Computed values

crystal & case & method & remark & zinc partial atomic charge (IAO scheme, ground state) [e] \\
\hline
amorphous Al$_2$O$_3$/amorphous InGa$_3$Zn$_2$O$_8$ heterostructure & Zn atom (bonded to 3 O at 1.87 to 1.98 Å; 3.3 Å into the amorphous InGa3Zn2O8 from the interface) in a stack & DFT-HSE06 & one small model of the interface & 1.48 \\